crystal & functional & ordinary refractive index at 589 nm & index of refraction for c-polarized light (589 nm) \\
\hline
calcite-type AlBO$_3$ & r2SCAN shifted to the HSE06 gap & 1.74 & 1.67 \\